First-principles data

reaction Ni(acac)2* → Ni(acac)* + acac* on Al-terminated NiAl(100), acac: acetylacetonate by rev-vdW-DF2 => Ni–O distance in the transition state, breaking bond 2.77 Å, magnitude of the imaginary frequency at the transition state in the rigid-slab approximation 98 cm-1, Bader charge on the adsorbate in the transition state (net) -5.77 e, zero-point vibrational energy correction to the forward reaction barrier -0.03 eV